First-principles data

We ran HSE06 on r2SCAN geometries on an O atom (bonded to 1 In, 1 Ga and 2 Zn; 2.91 Å from the defect) at an O vacancy holding one H (charge +1; as H on metal; the missing O was bonded to 1 In, 1 Ga and 2 Zn; nearest metals Zn at 1.8 Å, In at 2.2 Å, Zn at 2.3 Å, Zn at 3.0 Å and Ga at 3.1 Å) in amorphous InGaZnO4 (cooled at 3 K/ps) (remark: such values missed their lab check; a learned potential made the glass) and found that its oxygen-17 quadrupolar coupling C_Q is -1.61 MHz.